α-cristobalite SiO₂(101) with a single-silanol density of 4.9 nm⁻², band of the antisymmetric deformation of CH3 bonded to Si (6 modes per cell) at the reacting site before the step O-SiMe3* + MgCp2 → O-Mg(C5H5)* + Si(C5H5)Me3 (earlier: SiMe3(NMe2) binds at O-H and loses NMe2 as HNMe2), 1.6 nm² surface cell | DFT (PBEsol) (remark: not checked against measurements) | integrated IR absorption intensity per cell, polarised along the surface normal: 11 km/mol
amorphous InGaZnO4 with 6.9 OH per nm², band of the O-H stretch of hydrogen-bonded OH bonded to two Zn (one mode per cell) at the reacting site before the step O-H* + O-AlMe2* → (O)2AlMe* + CH4 (earlier: AlMe3 monomer binds at O-H and loses Me as CH4), 1.2 nm² cell | DFT (PBEsol) (remark: not checked against measurements; one small patch, and a learned potential made the glass; rough, from few k-points) | I_IR per cell (in-plane, x + y): 480 km/mol